DFT results

Zr5Cu3 (space group P4/mmm, no. 123), biaxial ε∥ = +1%, (001) plane by DFT (PBEsol) => reflectance at 589 nm 57.77 %, refractive index at 589 nm 3.083, extinction coefficient at 589 nm 3.539, refractive index at 193 nm 1.248, extinction coefficient at 193 nm 2.042
Ru7Co (space group Fm-3m), +0.8% biaxial strain in the (001) plane by GFN1-xTB (tight binding) => energy relative to the unstrained cell 2.585 meV/atom, mean in-plane stress, positive in tension 2.971 GPa